Calculated properties

- amorphous Si3N4 with one added Bi atom, E_F halfway between the valence and conduction band edges: HSE06 on r2SCAN geometries (remark: not checked against measurements; a learned potential made the glass; the guest binds to a flaw of the glass in some cells) most stable charge state 1 e
- hydroxylated m-ZrO2(-111) surface (4.5 bridging OH/nm²), bis(cyclopentadienyl)dimethylhafnium adsorbed, in-plane cell area 1.33 nm²: optB88-vdW//r2SCAN+rVV10 (remark: not checked against measurements; includes a rearrangement of the surface) molecular adsorption energy (negative if bound) -1.14 eV
- the gas-phase dissociative ionization e⁻ + triaz → (CH3)2CHNNN + iPr⁺ + 2 e⁻, parent molecule: the neutral radical of the 1,3-diisopropyltriazenido ligand: ωB97M-V//ωB97X-D3(BJ) (remark: not checked against measurements) thermochemical threshold energy at 0 K 7.94 eV
- the reaction NO* → N* + O* on Si-terminated NbSi2(10-12): rev-vdW-DF2 (remark: the surface itself rearranges) N-O distance in the transition state (breaking bond) 1.72 Å, magnitude of the transition state's imaginary frequency (rigid slab) 372 cm-1, net Bader charge on the adsorbate in the transition state -2.11 e, zero-point correction to the forward barrier -0.05 eV
- ScBe5 intermetallic [P6/mmm], DFT-r2SCAN optimised crystal structure: HSE06 mean Fermi velocity 8.17 ×10⁵ m/s
- (benzene)(1,3-cyclohexadiene)ruthenium adsorbed on Si(100)-(2×1), with one Cl on each dimer atom, molecularly adsorbed at 0.85 per nm²: r2SCAN+rVV10 (remark: not checked against measurements; the gap nearly closes, so it's sensitive to the cell and method) adsorption energy (negative if bound) -0.60 eV
- otherwise H-covered Si(111), reaction CH3* + H* → CH4(g) (recombinative desorption) at two neighbouring top atoms (Si-CH3 and Ge-H), 1.15 nm² cell: transition-state theory on RPBE//r2SCAN+rVV10 (remark: r2SCAN+rVV10 missed its lab check on barriers; a state with two lone dangling bonds may have a lower, spin-polarized form) log10 of the rate constant of crossing the barrier in s⁻¹ (400 °C) -6.0, log10 of the rate constant of crossing the barrier in s⁻¹ (600 °C) -1.6, log10 of the rate constant of crossing the barrier in s⁻¹ (800 °C) 1.2, log10 of the rate constant of crossing the barrier in s⁻¹ (1000 °C) 3.1
- nonpolar orthorhombic Pbcn polymorph of Hf0.5Zr0.5O2 at an Sc cation fraction of 6.25% and a compensating O-vacancy site fraction of 1.56%, film constrained in plane to the (001) net of the polar phase, biaxially strained by -2%, own lowest-energy orientation, alloy modeled by one Hf15Zr15Sc2O63 SQS: r2SCAN+rVV10 volume per cation site 36.05 Å³, mean in-plane stress (positive if tensile) -3.4 GPa
- Al(CH3)3 adsorbed on the bare Ru(0001) surface, molecularly adsorbed at 0.99 per nm²: vdW-DF2 (remark: the same calculation in r2SCAN+rVV10 missed its lab check; at best metastable, as a reacted form is lower in r2SCAN+rVV10) adsorption energy (against half a free Al2Me6 molecule) -0.68 eV
- Cu [Fm-3m], Si-Cl pair (Si on Cu's site and Cl on Cu's site), 108-site supercell, 4.53 Å apart, on lattice sites 4.37 Å apart, sharing 2 host neighbours: RPBE on rescaled r2SCAN geometries (remark: the same calculation in r2SCAN missed its lab check on indium's pairs in Cu and Ag) binding energy (positive if they attract) -0.023 eV
- B4 zinc(II) oxide, interstitial Co, chemical potentials referenced to the elemental phases: rev-vdW-DF2 with HSE06 band edges (remark: a lower state may be missing; not checked against measurements) formation energy with Fermi level in mid gap 2.38 eV, most stable charge with Fermi level in mid gap 2 e
- gas-phase dissociative ionization e⁻ + S(OH)(OEt) → S(OH)⁺ + OEt + 2 e⁻: CCSD(T)//ωB97X-D3(BJ) (remark: not checked against measurements; a structure keeps a stray imaginary mode) thermochemical threshold energy at 0 K 12.22 eV
- P42/nmc tetragonal ZrO2, La on 6.25% of cation sites, compensating O vacancies on 1.56% of O sites, film constrained in plane to the (111) net of the polar phase, biaxially strained by +2%, own lowest-energy orientation, alloy modeled by one Zr30La2O63 SQS: r2SCAN+rVV10 (remark: the tetragonal cell is distorted, and is tetragonal only on average) effective coordination number of La 7.5, mean bond length of La 2.442 Å, effective coordination number of Zr 6.4, mean bond length of Zr 2.150 Å, effective coordination number of O 3.3, mean bond length of O 2.160 Å
- gold [Fm-3m], isolated [110] nanowire with a diameter of 1.52 nm, made, periodic cell containing 30 atoms: RPBE on rescaled r2SCAN geometries (remark: this method missed its lab check on elements' work functions) work function 4.95 eV
- Pca2₁ Hf0.5Zr0.5O2 with 3.12% Ti on the cation sites, unstressed, disorder represented by a single Zr16Hf15TiO64 quasirandom cell: r2SCAN+rVV10 mean Bader charge of Ti 2.36 e, mean Bader charge of Hf 2.73 e, mean Bader charge of Zr 2.69 e, mean Bader charge of O -1.35 e
- amorphous HfO2 with 6.7 OH/nm², reaction O-H* + HfCp(NMe2)3 → O-Hf(C5H5)(NMe2)2* + HNMe2 (HfCp(NMe2)3 = (cyclopentadienyl)tris(dimethylamido)hafnium) at a full inhibitor layer of pyrrole (bound by pyrrole + OH* → C4H4N* + H2O; 3.3 per nm²), less one molecule per cell,, cell footprint 1.19 nm², gas pressure set to 10 Pa: transition-state theory on r2SCAN+rVV10 (remark: not checked against measurements; an unconfirmed saddle; one patch of a glass that a learned potential made; with estimated vibrations) log10 of the prefactor of the reaction from the adsorbed state in s⁻¹ (250 °C) 10.4, log10 of the rate constant of the reaction from the adsorbed state in s⁻¹ (250 °C) -2.7
- α-cristobalite SiO2(101) with 4.9 single silanols per nm², band of the O-H stretch of OH bonded to Hf (the higher in wavenumber of 2 such; one mode per cell) at the reacting site after the step Hf-O-H* + SiH3(NiPr2) → Hf-O-SiH3* + HNiPr2 (earlier: HfCl4 binds at O-H and loses Cl as HCl, then H2O replaces the grafted group's Cl with OH, releasing HCl (three times)), 1.6 nm² cell: PBEsol (remark: not checked against measurements; the product may have lower forms) infrared intensity (per cell, field normal to the surface) 1.2 km/mol
- gaseous ZnMe(OAc): PBE0-D3(BJ) Zn-C distance (centre to ligand) 1.920 Å, shortest Zn-O distance (centre to ligand) 2.033 Å, longest Zn-O distance (centre to ligand) 2.036 Å, intrinsic atomic orbital charge on the central Zn 1.30 e, Bader charge on the central Zn 1.05 e
- Si adatom on Ni/Si-terminated fluorite NiSi2(331), bulk-truncated surface, most stable termination: r2SCAN (remark: this method missed its lab check on pure metals' adatoms; this ideal face wouldn't be stable in equilibrium) migration barrier (along [-110]) 0.73 eV, migration barrier (across [-110]) 0.86 eV
- SiO2 on Si(001) (model 3), O atom (bonded to 2 Si at 1.60 Å with an angle of 156°; 2.9 Å from the defect's centre; 4.6 Å into the amorphous SiO2 from the interface) at an O dangling bond (backed by one Si) with F in place of the O (charge 0; 5.4 Å into the amorphous SiO2 from the interface) in a stack: PBEsol ΔSCF on HSE06 geometries (remark: atoms' shifts narrowly missed their lab check; one small model of the interface) core-level O 1s binding-energy shift (relative to the mean line inside the amorphous SiO2 without the defect) -0.11 eV, initial-state part of the O 1s shift (relative to the mean line inside the amorphous SiO2 without the defect) -0.12 eV, final-state (screening) part of the O 1s shift (relative to the mean line inside the amorphous SiO2 without the defect) 0.01 eV
- gallium(III) arsenide [F-43m], bismuth on an arsenic site at a coherent twin boundary (CTB) on (111), rotation twin, charge state 0, relative to the same site in the bulk: PBEsol on rescaled r2SCAN geometries (VASP) (remark: not checked against measurements) site energy (1.2 Å from the fault's middle towards the cation face, in hexagonal stacking) -0.025 eV, site energy (2.1 Å from the fault's middle towards the anion face, in cubic stacking) -0.006 eV
- Cl substituting for Ni at the Σ3 (111)[1-10] symmetric tilt grain boundary in CsCl-type NiAl, one solute atom per 0.57 nm²: RPBE (remark: not checked against measurements) Rice-Wang change in the work of separation per solute atom (negative if embrittling) (solute at its most stable site on either fracture surface) -4.29 eV
- clean (110) facet of W, MoF6 adsorbed on a full inhibitor layer of aniline (bound by aniline → C6H6N* + ½ H2; 2.0 per nm²), in-plane cell area 1.48 nm²: r2SCAN+rVV10 shortest distance from the molecule's F to the surface's W 2.02 Å, height of the precursor's Mo above the undisturbed layer's top heavy atom 0.4 Å, net Bader charge of the adsorbed molecule -2.03 e
- gas-phase reaction Al(CH3CH(CH2)CH3)2(MeCp) → Al(MeCp) + CH3CH(CH3)CH2CH2CH(CH3)CH3: PBE0-D3(BJ) (remark: not checked against measurements) reaction enthalpy at 298 K 35.8 kJ/mol, reaction entropy at 298 K and 1 bar 165 J/(mol K)